First-principles data

crystal	space group	theory	formation energy referenced to the Pm phases of HfMoO5 and HfWO5 [meV per atom]
Hf2MoWO10	No. 8	PBEsol	1.073